amorphous In-Ga-O with In:Ga = 2:1, O atom (bonded to 1 In and 2 Ga; 4.00 Å from the defect) at interstitial H (charge -1; as a hydroxyl; nearest metals Ga at 2.4 Å, In at 2.5 Å, In at 2.7 Å, In at 2.9 Å and In at 3.0 Å) by r²SCAN (remark: such values missed their lab check; a learned potential made the glass; the structure isn't a minimum in HSE06; it may ionize in a larger cell; metals trap two of the electrons, and in HSE06 such forms are almost never as stable as charge +1) => ¹⁷O quadrupolar coupling constant C_Q 3.78 MHz, quadrupolar asymmetry 0.89
*(CH₃)₂NNH₂ → *CH₃N(CH₂)NH₂ + *H on NH*-precovered Ru(0001), 9.8 NH* nm⁻², 1.02 nm² cell by harmonic transition-state theory on optB88-vdW//rev-vdW-DF2 (remark: the same calculation in rev-vdW-DF2 missed its lab check on clean surfaces' barriers; the layer rearranges into a higher form than its reference, and a lower one may exist; may be too fast, as any rise to the separated fragments isn't counted) => 200 °C forward rate constant, log10(k/s⁻¹) 0.3, 300 °C forward rate constant, log10(k/s⁻¹) 2.2, 400 °C forward rate constant, log10(k/s⁻¹) 3.5, log10 of the unblocked reaction probability per gas-surface encounter at 300 °C (no blocking by the layer) -8.1
surface reaction Ti(CH₃)Cl₃_ads + Al_ads → Ti(CH₃)Cl₂_ads + AlCl_ads on Al-terminated Al₃Ti(110) by harmonic transition-state theory on optB88-vdW//rev-vdW-DF2 (remark: the same calculation in rev-vdW-DF2 missed its lab check on barriers) => log₁₀(k_1/s⁻¹), forward step, per site with θ = 1 for each adsorbed reactant, T = 200 °C 5.6, log₁₀(k_1/s⁻¹), forward step, per site with θ = 1 for each adsorbed reactant, T = 300 °C 6.9, log₁₀(k_1/s⁻¹), forward step, per site with θ = 1 for each adsorbed reactant, T = 400 °C 7.9, log10 of the reverse rate constant in s⁻¹ at 300 °C, per site at unit coverages 6.8
wurtzite aluminum nitride (space group P6₃mc, #186), Nᵢ-Ge(Al), charge +1, spin 1/2, about Cs symmetry, nucleus: N with 1 N at 1.34 Å, 1 Ge at 1.83 Å and 1 Al at 1.88 Å, part of the defect and with the most spin by PBEsol on HSE06 geometries => a_iso(¹⁴N) 11.9 MHz, ¹⁴N anisotropic hyperfine constant b (A∥ = a + 2b) 25.9 MHz, C_Q(¹⁴N) -2.34 MHz, integrated spin magnetization in the atom's Voronoi volume 0.503 electrons
amorphous Ga-Zn oxide (Ga:Zn = 5:1), Ga atom (bonded to 5 O; 3.86 Å from the defect) at interstitial H (charge -1; as H on metal; nearest metals Ga at 1.6 Å, Ga at 2.3 Å, Ga at 2.6 Å, Ga at 3.0 Å and Ga at 3.2 Å) by HSE06 on r2SCAN geometries (remark: such values missed their lab check; a learned potential made the glass; usually not the lowest form at this charge; the sign means little, as η is near 1) => ⁷¹Ga NMR quadrupolar coupling parameter C_Q -8.2 MHz
reaction ZrCl4(g) + 4 SiH2I2(g) → ZrSi2(s) + 2 SiCl2(g) + 4 H2(g) + 8 I(g) by rev-vdW-DF2 (remark: this method missed its lab check, putting depositions too far uphill) => reaction energy from total electronic energies 17.02 eV, Gibbs reaction energy at 200 °C, all gases at 1 bar each 12.38 eV, Gibbs reaction energy at 300 °C, all gases at 1 bar each 11.44 eV, Gibbs reaction energy at 400 °C, all gases at 1 bar each 10.50 eV
the aqueous equilibrium [La(C4H4O6)(H2O)7]⁺ ⇌ [La(C4H3O6)(H2O)6] + H2O + H⁺, ligand, in any protonation state: L-tartrate by LC-ωPBE-D3(BJ)/SMD//B3LYP-D4 with no outer waters and a literature proton hydration energy (remark: the same calculation in ωB97M-V/SMD missed its lab check; the method's mean absolute error on like measurements is 4.1 log units) => acidity constant pK_a at 25 °C 11.5
the reaction Ti(C6H6)2* → Ti(C6H6)* + C6H6* on Si-terminated C54-TiSi2(111) precovered with 7.7 CH3 per nm², 1.82 nm² cell by r2SCAN+rVV10//rev-vdW-DF2 (remark: the same calculation in rev-vdW-DF2 missed its lab check on clean surfaces' barriers; the surface itself rearranges) => transition-state energy relative to the adsorbed reactant 1.67 eV, E_TS relative to the gas-phase reactant 1.07 eV
a single Ti adatom on monolayer 1T-ZrS2 by r2SCAN+rVV10 (remark: may depend on the cell and k-mesh) => minimum adatom–S distance at the TS of the lowest-barrier hop 2.34 Å, adatom height at the transition state of the easiest hop, relative to the clean surface's outermost atom 1.14 Å, Bader charge at the saddle point of the lowest-barrier hop 1.25 e, adatom spin moment magnitude (Hirshfeld) at the lowest-barrier hopping saddle point 1.96 Bohr magnetons
atomic N adsorbed on GaAs(100)-(2×2), ending in As dimers with one H each, coverage 0.78 per nm², reacted: NH (with H from the surface, on As and Ga) by RPBE-D3//r2SCAN+rVV10 (remark: not checked against measurements; other products may be lower) => energy change on reactive adsorption of the gas-phase molecule (negative if exothermic) -4.53 eV
amorphous SiOCN with 11% H (modelled as Si40O40N18C10H14), reaction Si-C + H2S → Si-SH + H-C of one molecule with one Si-C bond, at one 1.88 Å bond picked as typical, with the attacked Si bonded to 2 O, 1 N and 1 C, and the leaving C to 4 Si at angles of 105°, 111° and 122° to the bond by rev-vdW-DF2 on r2SCAN+rVV10 geometries (remark: not checked against measurements; the glass is a bond-switching model) => pre-reactive complex energy relative to the separated reactants (free molecule and empty glass) -0.37 eV
hydroxylated m-HfO₂(-111) slab with 2.3 singly coordinated and 2.3 bridge-bonded OH groups per nm² of surface, surface O atom (bonded to 2 Hf, and to Zr of the adsorbate; 0.7 Å below the adsorbate-free surface's top heavy atom) beside the adsorbed product of the step O-H* + O-Zr(C5H5)(NMe2)2* → (O)2Zr(C5H5)(NMe2)* + HNMe2 (earlier: ZrCp(NMe2)3 binds at O-H and loses NMe2 as HNMe2), coverage 0.76 per nm² by PBEsol ΔSCF on r2SCAN+rVV10 geometries (remark: its lab check passed, but had no case like this; the product may have lower forms) => O 1s core-level binding energy (CLBE, from the surface's pre-adsorption vacuum level, aligned to one measured peak) 534.88 eV, O 1s BE shift from the substrate signal -0.47 eV
aqueous-phase H₃PO₄ attack cleaving the Ta–N linkage of the TaO(OH)₂-NHTaO(OH)₂ cluster representing an oxidized tantalum nitride surface, 3 further explicit waters, etchant at 1 mol/L, a path on which the metal first binds the new group by PBE0-D3(BJ)/SMD//B3LYP-D4 (remark: this method missed its lab check; the change with temperature is unreliable; another path, with a much lower barrier, may be taken instead; rough, as its top isn't a saddle; the metal has fewer neighbors than in many solids, so may react far more easily than its film; the metal may hold too few waters; ωB97M-V's barriers on metals are below measured ones; forms with a further bridge, which can be much lower, were left out) => log10 of the Eyring rate constant per bond (s⁻¹) at 80 °C and 1 M etchant 7.3, log10 of the Eyring rate constant per bond (s⁻¹) at 160 °C and 1 M etchant 8.5
α-alumina (space group R-3c, #167), point defect C(O), net spin 1 μB at charge -1 and 0 μB at charge -2, in a metastable form at charge -2 by HISS (remark: such barriers missed their lab check, and real ones can be far lower) => classical electron-capture energy barrier from the crossing of the configuration-coordinate curves, initial charge -1 0.57 eV, non-radiative electron-capture barrier by Marcus theory, starting from charge state -1 0.53 eV
the transition state of the gas-phase ligand exchange TaHBr4 + SiH4 → TaH2Br3 + SiH3Br, singlet path by ωB97X-D3(BJ) => imaginary-mode wavenumber (magnitude) 242 cm-1, additional inter-reactant Ta–Si bond distance 3.21 Å, Mayer bond order of the additional Ta–Si bond between the two reactants 0.20, net Hirshfeld charge on the first reactant moiety 0.02 e
lateral O diffusion within the coincidence-lattice interface of Ir(111) on N-terminated TiN(111), matched at 16:13 surface cells, rotated by 13.9°, TiN strained by 0.8% and 0.8% by GGA-PBEsol (remark: the same calculation in r2SCAN missed its lab check; an idealized interface; metastable, as the host can rebuild around the defect; some host atoms leave their sites in the lowest form) => activation energy for diffusion along [-101] (including any defect formation energy) 1.93 eV, activation energy for diffusion along [1-21] (including any defect formation energy) 1.93 eV, minimum activation energy over directions, referenced to bulk diffusion -0.72 eV, segregation-corrected activation energy difference, Q_gb + E_seg − Q_bulk (easiest direction) -3.48 eV